At the vdW-DF3-opt2 level, ordered Ga0.5In0.5P0.75As0.25 (I-4m2, #119) (remark: doubtful: it includes the strain energy of another functional's geometry) shows a relative energy vs. Cmm2 ordering of 12.52 meV/atom.